Simulation summary

According to r2SCAN molecular dynamics, the Sb knock-on in antimony telluride (tetradymite-type (R-3m), 6-fold Te coordination of the PKA, 140 atoms, 0 K, r2SCAN+rVV10 lattice constants, PKA direction [-1 0.13 0.87 0.07] in four-index hexagonal notation, 18° from the nearest PKA→neighbour bond vector, passing 0.9 Å from the Te atom 2.8 Å along its path, one run with E_PKA = 32.6 eV) has an E_pot(t = 7.58 fs) − E_pot(perfect crystal) of 1.00 eV, an E_pot(t = 10.78 fs) − E_pot(perfect crystal) of 2.57 eV, an E_pot(t = 15.81 fs) − E_pot(perfect crystal) of 7.54 eV, an E_pot(t = 23.96 fs) − E_pot(perfect crystal) of 13.81 eV, an E_pot(t = 33.9 fs) − E_pot(perfect crystal) of 5.17 eV and an E_pot(t = 50.28 fs) − E_pot(perfect crystal) of 6.27 eV.